Computed values

crystal & system & theory & principal component of A(¹⁴N) with the smallest absolute value [MHz] & nitrogen-14 hyperfine interaction tensor eigenvalue with the middle absolute value [MHz] & largest-magnitude principal value of the ¹⁴N hyperfine tensor [MHz] & core spin-polarisation contribution to the ¹⁴N Fermi contact term [MHz] \\
\hline
wurtzite aluminum nitride & complex of a Sc-for-Al substitution and a vacant Al site, charge -2, spin 1/2, about C1 symmetry, nucleus: N with 4 Al at 1.89 to 1.90 Å, 2.89 Å from the atom with the most spin & HSE06 & 2.20 & 2.20 & 8.22 & -1.81 \\